Simulation summary

Compound; Case; Method; Remark; Energy of the saddle point relative to the starting site, without zero-point energy [eV]
inward diffusion of S at the Si-terminated NbSi2(10-12) surface; 1.0 S atoms/nm², from its most stable site up to 2.15 Å deep to that 2.15 to 4.3 Å deep; RPBE on rescaled rev-vdW-DF2 geometries; "not checked against measurements; a host atom moved far off its site; metastable, as a structure with a displaced host atom lies over 1 eV lower; the saddle leads to a state with a displaced host atom; not the effective barrier, as the route passes a lower minimum that would trap the atom"; 0.99
outward diffusion of F at the Rh(100) surface; the most weakly bound atom of an adsorbed layer of 10.4 F atoms/nm² (6 per cell), with the others left on the surface, from its most stable site up to 2.15 Å deep to that on the surface; rev-vdW-DF2; "not checked against measurements; metastable, as a structure with another adatom moved lies lower; the saddle leads to a state with another adatom moved; not the effective barrier, as the route passes a lower minimum that would trap the atom"; 0.05
upward diffusion of subsurface silicon at the Al/Sc-terminated (111) facet of Al3Sc; 1.1 silicon atoms per square nanometer, reaching the best surface site from the best buried site no deeper than 2.15 Å; r2SCAN+rVV10 on rescaled rev-vdW-DF2 geometries; "not checked against measurements; metastable, as a structure with a displaced host atom lies lower; the saddle leads to a state with a displaced host atom; not the effective barrier, as the route passes a lower minimum that would trap the atom"; 0.09
outward diffusion of O at the Ni/Si-terminated NiSi(010) surface; axes b < a < c, the most weakly bound atom of an adsorbed layer of 5.2 O atoms/nm² (3 per cell), with the others left on the surface, from its most stable site 2.15 to 4.3 Å deep to that up to 2.15 Å deep; rev-vdW-DF2; "not checked against measurements; metastable, as a structure with a displaced host atom lies lower; a whole plane shifted sideways, so it may depend on the slab's size; the saddle leads to a state with a displaced host atom; not the effective barrier, as the route passes a lower minimum that would trap the atom"; 0.51
outward N diffusion at Si-terminated C54 TiSi2(111); axes a < b < c, the most weakly bound atom of an adsorbed layer of 4.4 N atoms/nm² (3 per cell), with the others left on the surface, from its most stable site 2.15 to 4.3 Å deep to that up to 2.15 Å deep; BEEF-vdW on rescaled rev-vdW-DF2 geometries; "not checked against measurements; the clean surface is partly reconstructed; a lower route may have been missed; not the effective barrier, as the route passes a lower minimum that would trap the atom"; 0.60
outward hopping of atomic Si at the Ta(110) facet; 1.6 Si atoms/nm², from the most stable site 2.15–4.3 Å below the surface to the most stable surface site; r2SCAN+rVV10 on rescaled rev-vdW-DF2 geometries; "not checked against measurements; metastable, as a structure with a displaced host atom lies over 1 eV lower; the saddle leads to a state with a displaced host atom; not the effective barrier, as the route passes a lower minimum that would trap the atom"; 1.19
out-diffusion of F at the tetragonal MoSi2(110) surface terminated by both Mo and Si; the most weakly bound atom of an adsorbed layer of 5.6 F atoms/nm² (3 per cell), with the others left on the surface, from its most stable site 2.15 to 4.3 Å deep to that on the surface; BEEF-vdW on rescaled rev-vdW-DF2 geometries; "not checked against measurements; run without spin, though it may be magnetic; metastable, as a structure with a displaced host atom lies over 1 eV lower; a lower route may have been missed; the saddle leads to a state with a displaced host atom; not the effective barrier, as the route passes a lower minimum that would trap the atom"; 0.09
migration of the H atom deeper into Ir at its (111) surface; 10.3 H/nm² adlayer (6/cell), weakest-bound atom, subsurface ≤ 2.15 Å deep → 2.15–4.3 Å deep, most stable site of each range, rest on the surface; BEEF-vdW on rescaled rev-vdW-DF2 geometries; "not checked against measurements; metastable, as a structure with another adatom moved lies lower; not the effective barrier, as the route passes a lower minimum that would trap the atom"; 0.27
nitrogen outdiffusion at silicon-terminated tetragonal WSi2(112); 1.2 × 10¹⁴ N atoms/cm², migration from the most favorable site 2.15–4.3 Å deep to the most favorable one no deeper than 2.15 Å; BEEF-vdW on rescaled rev-vdW-DF2 geometries; "not checked against measurements; not the effective barrier, as the route passes a lower minimum that would trap the atom"; 0.40
outward diffusion of F at the Al-terminated γ-TiAl(110) surface; indices of the four-atom cell, the most weakly bound atom of an adsorbed layer of 4.4 F atoms/nm² (3 per cell), with the others left on the surface, from its most stable site 2.15 to 5 Å deep to that up to 2.15 Å deep; BEEF-vdW on rescaled rev-vdW-DF2 geometries; "not checked against measurements; not the effective barrier, as the route passes a lower minimum that would trap the atom"; 0.39
outward diffusion of O at the Pd(100) surface; 1.6 O atoms/nm², from its most stable site 2.15 to 4.3 Å deep to that up to 2.15 Å deep; rev-vdW-DF2; "not checked against measurements; not the effective barrier, as the route passes a lower minimum that would trap the atom"; 0.79
outward hopping of atomic N at the Ru(10-11) facet; 4.5 nitrogen adatoms per square nanometer (3 per cell), all left on the surface but the most weakly bound, which reaches its best buried site no deeper than 2.15 Å from its best site 2.15 to 4.3 Å down; r2SCAN+rVV10 on rescaled rev-vdW-DF2 geometries; "not checked against measurements; not the effective barrier, as the route passes a lower minimum that would trap the atom"; 1.25
near-surface outward diffusion of atomic C in the Al-terminated NiAl(100) slab; 1.5 carbon atoms per square nanometer, reaching the best surface site from the best buried site no deeper than 2.15 Å; rev-vdW-DF2; "not checked against measurements; a host atom moved far off its site; metastable, as a structure with a displaced host atom lies lower; a lower minimum on the inner side makes the barrier from there higher; the saddle leads to a state with a displaced host atom; not the effective barrier, as the route passes a lower minimum that would trap the atom"; 0.00
outward diffusion of O at the Ru/Si-terminated CsCl-type RuSi(110) surface; the most weakly bound atom of an adsorbed layer of 5.5 O atoms/nm² (4 per cell), with the others left on the surface, from its most stable site 2.15 to 4.3 Å deep to that on the surface; RPBE on rescaled rev-vdW-DF2 geometries; "not checked against measurements; the layer reconstructs the surface, and other reconstructions may be lower; not the effective barrier, as the route passes a lower minimum that would trap the atom"; 0.40
near-surface outward diffusion of atomic S in the Si-terminated ZrSi2(021) slab; axes c < a < b, 1.6 S atoms/nm², from its most stable site 2.58 to 5.16 Å deep to that up to 2.58 Å deep; rev-vdW-DF2; "not checked against measurements; metastable, as a structure with a displaced host atom lies over 1 eV lower; a lower route may have been missed; the saddle leads to a state with a displaced host atom; not the effective barrier, as the route passes a lower minimum that would trap the atom"; 0.11